| Compound | Symmetry | System | Theory | Result |
|---|---|---|---|---|
| Cu2KSe2 | I4/mmm | - | r²SCAN | least plasma energy over polarisations 1.48 eV; share of sunlight that a flat surface absorbs 68 %; ratio of the second-greatest to the greatest of the three principal plasma energies 1 |
| L21 InPd2Y | - | wavelength: 633, thickness: 10 | PBEsol | least plasma energy over polarisations 5.78 eV; reflectance at 633 nm 61 %; plasmonic quality −ε1/ε2 at 633 nm 1.02; lightness L* 70; redness a* 18; yellowness b* 20 |
| MoO4W | P21 | - | r²SCAN | least plasma energy over polarisations 1.58 eV; share of sunlight that a flat surface absorbs 60 %; transmittance of daylight through a film 200 nm thick 1 % |
| Ba2C2Ir | P-3m1 | wavelength: 633, thickness: 10 | PBE | least plasma energy over polarisations 2.22 eV; reflectance at 633 nm 37 %; plasmonic quality −ε1/ε2 at 633 nm 0.00; lightness L* 67; redness a* 1; yellowness b* 0.00 |
| Ba4Mo8N17 | P312 | wavelength: 555, thickness: 200 | PBEsol | least plasma energy over polarisations 0.25 eV; ratio of the second-greatest to the greatest of the three principal plasma energies 1; reflectance at 555 nm 29 %; plasmonic quality −ε1/ε2 at 555 nm 0.00; lightness L* 60; redness a* -7 |
| MgNbPt | F-43m | wavelength: 633, thickness: 10 | PBE | least plasma energy over polarisations 4.02 eV; reflectance at 633 nm 66 %; plasmonic quality −ε1/ε2 at 633 nm 0.19; lightness L* 86; redness a* -8; yellowness b* 19 |
| KNaSn | P63/mmc | wavelength: 1064, thickness: 10 | PBEsol | least plasma energy over polarisations 2.15 eV; reflectance at 1064 nm 50 %; plasmonic quality −ε1/ε2 at 1064 nm 1.65; lightness L* 85; redness a* -6; yellowness b* 8 |
| Cl3Pd | Immm | - | r2SCAN+rVV10 | least plasma energy over polarisations 0.72 eV; share of sunlight that a flat surface absorbs 52 %; plasmonic quality −ε1/ε2 at 633 nm 0.05; reflectance at 633 nm 51 %; share of daylight that a film 10 nm thick passes 73 % |
| Al3AuLi2 | P3m1 | wavelength: 300, thickness: 10 | PBEsol | least plasma energy over polarisations 5.46 eV; ratio of the second-greatest to the greatest of the three principal plasma energies 1; reflectance at 300 nm 72 %; plasmonic quality −ε1/ε2 at 300 nm 1.58; lightness L* 88; redness a* -2 |
| F6KRa3 | R-3m | - | r²SCAN | least plasma energy over polarisations 0.02 eV; share of sunlight that a flat surface absorbs 74 % |
| I2SeY2 | P-3m1 | wavelength: 440, thickness: 10 | r2SCAN+rVV10 | least plasma energy over polarisations 0.24 eV; reflectance at 440 nm 32 %; plasmonic quality −ε1/ε2 at 440 nm 0.48; lightness L* 58; redness a* 10; yellowness b* -7 |
| BaTh4P5 | R-3m | - | r²SCAN | least plasma energy over polarisations 1.78 eV; share of sunlight that a flat surface absorbs 59 %; plasmonic quality −ε1/ε2 at 800 nm 0.00; reflectance at 800 nm 12 %; transmittance of daylight through a film 10 nm thick 56 %; contrast of the reflectance between polarisations at 800 nm 4 points |
| B2HLi3 | Cmcm | wavelength: 633, thickness: 10 | PBE | least plasma energy over polarisations 0.83 eV; reflectance at 633 nm 38 %; plasmonic quality −ε1/ε2 at 633 nm 0.92; lightness L* 67; redness a* 0.00; yellowness b* 2 |
| NbS2Sn | P63/mmc | - | r2SCAN+rVV10 | least plasma energy over polarisations 2.09 eV; share of sunlight that a flat surface absorbs 50 %; plasmonic quality −ε1/ε2 at 633 nm 0.00; reflectance at 633 nm 45 %; transmittance of daylight through a film 10 nm thick 44 %; contrast of the reflectance between polarisations at 633 nm 13 points |
| BaSb4Sn3 | Pm-3m | wavelength: 800, thickness: 10 | PBEsol | least plasma energy over polarisations 5.22 eV; reflectance at 800 nm 80 %; plasmonic quality −ε1/ε2 at 800 nm 1.18; lightness L* 92; redness a* -2; yellowness b* 2 |
| IrO2 | P-3m1 | - | r²SCAN | least plasma energy over polarisations 0.68 eV; share of sunlight that a flat surface absorbs 61 %; plasmonic quality −ε1/ε2 at 633 nm 0.00; reflectance at 633 nm 26 %; transmittance of daylight through a film 10 nm thick 89 % |
| Tl2Te4Br | Cmmm | - | r2SCAN+rVV10 | least plasma energy over polarisations 0.28 eV; share of sunlight that a flat surface absorbs 34 %; plasmonic quality −ε1/ε2 at 633 nm 4.10; reflectance at 633 nm 70 %; contrast of the reflectance between polarisations at 633 nm 69 points |
| Li2O5Sc3 | C2/m | - | r²SCAN | least plasma energy over polarisations 2.29 eV; share of sunlight that a flat surface absorbs 63 %; transmittance of daylight through a film 200 nm thick 13 % |
| IrMo6Si | Pm-3 | wavelength: 633, thickness: 10 | r²SCAN | least plasma energy over polarisations 3.80 eV; reflectance at 633 nm 67 %; plasmonic quality −ε1/ε2 at 633 nm 0.04; lightness L* 85; redness a* 0.00; yellowness b* 2 |
| Cd2MgSr | Cmcm | wavelength: 300, thickness: 10 | PBE | least plasma energy over polarisations 3.77 eV; reflectance at 300 nm 52 %; plasmonic quality −ε1/ε2 at 300 nm 0.84; lightness L* 89; redness a* 2; yellowness b* 6 |
| B2NaP2 | P-3m1 | - | r²SCAN | least plasma energy over polarisations 2.71 eV; share of sunlight that a flat surface absorbs 68 %; plasmonic quality −ε1/ε2 at 633 nm 0.00; reflectance at 633 nm 28 %; transmittance of daylight through a film 10 nm thick 52 %; contrast of the reflectance between polarisations at 633 nm 29 points |
| KMo3S3 | P63/m | wavelength: 633, thickness: 10 | PBEsol | least plasma energy over polarisations 0.04 eV; width of the clear window above the lowest plasmon 0.98 eV; reflectance at 633 nm 37 %; plasmonic quality −ε1/ε2 at 633 nm 0.00; lightness L* 71; redness a* -3 |
| KRhSr2 | P-3m1 | - | r²SCAN | least plasma energy over polarisations 2.84 eV; share of sunlight that a flat surface absorbs 49 %; plasmonic quality −ε1/ε2 at 633 nm 0.40; reflectance at 633 nm 47 %; transmittance of daylight through a film 10 nm thick 55 %; contrast of the reflectance between polarisations at 633 nm 1 points |
| NbSSe | Cm | wavelength: 550, thickness: 200 | r²SCAN | least plasma energy over polarisations 0.64 eV; ratio of the second-greatest to the greatest of the three principal plasma energies 0.52; reflectance at 550 nm 42 %; plasmonic quality −ε1/ε2 at 550 nm 0.04; lightness L* 70; redness a* 0.00 |